Calculated properties

RPBE ΔSCF on r²SCAN+rVV10 geometries predicts that a surface Ir atom (bonded to 9 Ir, and to S of the adsorbate; 0.1 Å above the adsorbate-free surface's top heavy atom; one of 3 alike) beside reacted COS (split into CO (on Ir) and S (on Ir)) on clean Ir(111) (at a coverage of 0.98/nm²) (remark: its lab check passed, but had no case like this; other products may be lower) has a core-level Ir 4f7/2 binding energy (from the Fermi level, calibrated to one measured line) of 60.53 eV and a core-level Ir 4f7/2 binding-energy shift (relative to the substrate's own line) of -0.28 eV.